Simulation summary

When 6H-SiC [P6₃mc, No. 186] (biaxial ε∥ = -1.2%, (11-20) plane) is calculated with DFT-PBEsol, the strain normal to the (11-20) plane is 0.461 %.
When Zn2SeTe [P3m1] (+1.5% biaxial strain in the (11-20) plane) is calculated with DFT-PBE, the strain normal to the (11-20) plane is -1.043 %.
When trigonal ZnCd₂Se₃ [P3m1, No. 156] (biaxial ε∥ = -1.5%, (11-20) plane) is calculated with DFT-PBEsol, the strain normal to the (11-20) plane is 1.711 %.
We ran PBE+D3(BJ) on trigonal Pt₃TiSSe₇ [P3m1, No. 156] (biaxial ε∥ = +2.4%, (11-20) plane) and found that its strain normal to the (11-20) plane is -1.211 %.
We ran DFT-PBE on hexagonal AlNiZr [P-62m, No. 189] (biaxial ε∥ = +1%, (11-20) plane) and found that its strain normal to the (11-20) plane is -0.949 %.
When trigonal ordered In₀.₅Al₀.₅N [P3m1, No. 156] (biaxial ε∥ = -1%, (11-20) plane) is calculated with DFT-PBEsol, the strain normal to the (11-20) plane is 0.825 %.
We ran DFT-PBE on rhombohedral ordered PbHf₀.₅Zr₀.₅O₃ [R3m, No. 160] (biaxial ε∥ = -1.2%, (11-20) plane) and found that its strain normal to the (11-20) plane is 0.908 %.
We ran DFT-PBEsol on trigonal Cd₃BeS₂Se₂ [P3m1, No. 156] (biaxial ε∥ = -0.5%, (11-20) plane) and found that its strain normal to the (11-20) plane is 0.591 %.
We ran DFT-PBE on trigonal Cd₂BaP₂ [P-3m1, No. 164] (biaxial ε∥ = -0.5%, (11-20) plane) and found that its strain normal to the (11-20) plane is 0.288 %.
When hexagonal ordered PdSe₀.₅Te₀.₅ [P-6m2, No. 187] (biaxial ε∥ = -1%, (11-20) plane) is calculated with DFT-PBE, the strain normal to the (11-20) plane is 1.513 %.
We ran DFT-PBEsol on rhombohedral ordered Sn₀.₅Ge₀.₁Si₀.₄ [R3m, No. 160] (biaxial ε∥ = +2%, (11-20) plane) and found that its strain normal to the (11-20) plane is -1.654 %.
We ran DFT-PBE on trigonal ordered Mg₀.₅Zn₀.₅O [P3m1, No. 156] (biaxial ε∥ = -0.75%, (11-20) plane) and found that its strain normal to the (11-20) plane is 0.765 %.